Computed values

Calculations on CrB-type NiB with MVS yield a DOS within ~0.2 eV of E_F of 0.282 states/eV per atom and a mean Fermi speed of 4.614 10⁵ m/s.
With HSE06 hybrid DFT, we obtain for RuPtCuAl3 (I4/mmm, #139) a mean atomic volume of 13.4 Å³/atom.